First-principles data

HSE06 hybrid DFT gives the W_Hf–S_O pair in monoclinic HfO2 (charge +1, spin 1/2, on the O site with 4 Hf at a mean 2.20 Å, about C1 symmetry, nucleus: Hf with 7 O at 2.03 to 2.24 Å, 3.23 Å from the atom with the most spin) (remark: hardly checked against measurements for such a metal; the isotropic part lacks core polarization) a ¹⁷⁷Hf principal hyperfine coupling constant (smallest in magnitude) of 9.12 MHz, a ¹⁷⁷Hf A-tensor eigenvalue of intermediate magnitude of 9.56 MHz and a hafnium-177 hyperfine interaction tensor eigenvalue farthest from zero of 10.9 MHz.